Crystal  System  Method  Remark  net Ru loading per cycle at T = 300 °C [atoms/nm²]  net Ru loading per cycle at T = 400 °C [atoms/nm²]
thermal ALD of Ru on Ru(0001) using sequential CpRu(CO)2Me, O2 and CH3OH pulses  doses: 10 Pa for 2 s then 100 Pa for 10 s then 100 Pa for 10 s, with 5 s purges  a mean-field microkinetic model on r²SCAN+rVV10//rev-vdW-DF2 (worse than guessing on published processes)  this model missed its lab check; the model has no sink for the precursor's carbon, so any that stays limits growth; self-limited growth  3.2  1.7